tetragonal InSb₂Zr₂ (P4/mbm, tetragonal) | r2SCAN | density of states at the Fermi energy including spin-orbit interaction: 0.52 per eV per atom
hexagonal HfPdSi (P6̄2m, hexagonal) | r2SCAN | density of states at the Fermi energy including spin-orbit interaction: 0.34 per eV per atom
tetragonal BiSn₃Sr₂Zn₄ (P4̄m2, tetragonal) | r2SCAN | density of states at the Fermi energy including spin-orbit interaction: 0.20 per eV per atom
GdCdSn2 (P4/mmm) | r2SCAN | density of states at the Fermi energy including spin-orbit interaction: 0.37 per eV per atom
hexagonal AuMgSc (P6̄2m, hexagonal) | r2SCAN | density of states at the Fermi energy including spin-orbit interaction: 0.75 per eV per atom
tetragonal C₂NbTa (P4/mmm, tetragonal) | r2SCAN | density of states at the Fermi energy including spin-orbit interaction: 0.33 per eV per atom | cohesive energy with SOC: 7.93 eV atom⁻¹
tetragonal BaPd₄Sn₄ (I4/m, tetragonal) | r2SCAN | density of states at the Fermi energy including spin-orbit interaction: 0.23 per eV per atom
tetragonal AuRu₂Ti₃ (P4/mmm, tetragonal) | r2SCAN | density of states at the Fermi energy including spin-orbit interaction: 0.67 per eV per atom
tetragonal BiGe₂Y₂ (P4/mbm, tetragonal) | r2SCAN | density of states at the Fermi energy including spin-orbit interaction: 0.47 per eV per atom
rhombohedral GdI (R3̄m, rhombohedral) | r²SCAN+rVV10 | density of states at the Fermi energy including spin-orbit interaction: 0.19 per eV per atom
orthorhombic Au₂Ni₂Y₅ (Cmce, orthorhombic) | r2SCAN | density of states at the Fermi energy including spin-orbit interaction: 0.68 per eV per atom
orthorhombic Au₃GaTh₂ (Pmm2, orthorhombic) | r2SCAN | density of states at the Fermi energy including spin-orbit interaction: 0.60 per eV per atom